DFT results

| formula | functional | imaginary part of the interband dielectric function at 0.5 eV | imaginary part of the interband dielectric function at 0.75 eV | imaginary part of the interband dielectric function at 1 eV | imaginary part of the interband dielectric function at 1.25 eV | imaginary part of the interband dielectric function at 1.5 eV | imaginary part of the interband dielectric function at 2 eV |
|---|---|---|---|---|---|---|---|
| AlB2-type ThAl2 | r2SCAN | 61 | 43 | 40 | 37 | 36 | 23 |